| Compound | Space group | Case | Method | Lowest E_f(Al_Co + Co_Al) [eV] |
|---|---|---|---|---|
| hexagonal Zr6CoAl2 | #189 | elements: Al and Co | DFT-r2SCAN | 1.45 |